First-principles data

r2SCAN+rVV10 run on TiVO3 (R3c) finished: volume = 10.1 Å³ per atom